Simulation summary

- TaNbNi2 (space group Imma): r²SCAN K_0 216 GPa
- Cl2 F4 Lu1 Y1 (space group I4/mmm): PET-MAD-S 1.6 (machine-learned potential) K_0 65 GPa
- Ta5 W3 (space group Im-3m): vdW-DF3-opt2 K_0 239 GPa
- Al5 Co2 Ni1 Ru2 (space group R-3m): SevenNet-l3i5 (machine-learned potential) K_0 197 GPa